compound  symmetry  functional  result
ordered SnSe0.75S1.25  R3m, #160  r2SCAN+rVV10  hydrogenic donor binding energy 30.5 meV; a_B* of a hydrogen-like donor 17.4 Å; static dielectric constant for point-charge screening 13.6
MgZnTe2  I-42d  DFT-HSE06  theoretical energy band gap 2.8 eV
Sr3GeO  Pnma  the study of doping limits (r2SCAN, against HSE06's band edges)  n-type doping limit below the CBM -0.37 eV
Zr5O6S4  I4/mmm, #139  DFT-HSE06  heat of formation -2.8 eV atom⁻¹